Calculated properties

| compound | space group | case | method | remark | result |
|---|---|---|---|---|---|
| BaAg2 | Cmmm | - | PET-MAD-S 1.6 (machine-learned potential) | - | formation energy per atom -0.29 eV per atom |
| C6Cl4O6Ru2 | #12 | at 2 gigapascals | r2SCAN+rVV10 | doubtful | m_h* (harmonic average over directions) 3.949 m_0 |
| CoCuAl | #107 | +0.75% strain applied along the [100] axis | LAK | - | N(E) within ~0.2 eV of E_F 0.435 states/eV per atom; average Fermi velocity 4.381 10⁵ m/s |
| InGaS2 | P3m1 | - | HSEsol | - | theoretical direct gap E_g,dir 1.945 eV; m_h* (harmonic average over directions) 0.456 m_0 |
| MgCdZn2O4 | #156 | - | MACE-MPA-0 (machine-learned potential) | - | C44 26.65 GPa; Poisson's ratio ν_H in the Hill approximation 0.366; longitudinal sound speed in the polycrystalline material 5.468 km/s; polycrystalline transverse sound velocity 2.514 km/s; θ_D from the mean sound velocity 354.9 K |
| SrMg6Al2 | #123 | (001) in-plane biaxial strain of +1.5% | rSCAN | - | atomic volume 24.4 Å³ per atom |
| AlZn2SbO6 | #146 | - | DFT (PBEsol) | - | C13 124.0 GPa; C33 292.6 GPa; C44 88.09 GPa; Poisson's ratio ν_H in the Hill approximation 0.295; longitudinal sound speed in the polycrystalline material 7.333 km/s; polycrystalline transverse sound velocity 3.956 km/s |
| Ba2N6IBr | #6 | - | DFT (r2SCAN) | - | electron effective mass 0.91 m_0 |
| Ag2Cr2O7 | #12 | - | SevenNet-0 (machine-learned potential) | - | lowest zone-center optical phonon frequency (negative if imaginary) 15.55 cm-1 |
| WO3 | Pbcn | +3.6% uniaxial strain along [001] | DFT (r2SCAN) | doubtful | m_h* (harmonic average over directions) 2.032 m_0 |
| CuTePSe | #160 | - | r2SCAN+D3(BJ) | doubtful: it includes the strain energy of another functional's geometry | formation energy per atom 0.10 eV per atom |
| MgCd5S3Te3 | #156 | - | PET-OMAD-S (machine-learned potential) | - | atomic volume 29.0 Å³ per atom |